Simulation summary

crystal  system  theory  remark  segregation energy from substitutional solution in bulk copper (negative when the solute is bound) [eV]
grain-boundary S in fcc Cu, S11 (332)[11̄0] symmetric tilt boundary  solute swapped for a Cu atom 0.6 Å from the plane of the boundary, one per 1.20 nm² of boundary area  r²SCAN  this method missed its lab check  -0.67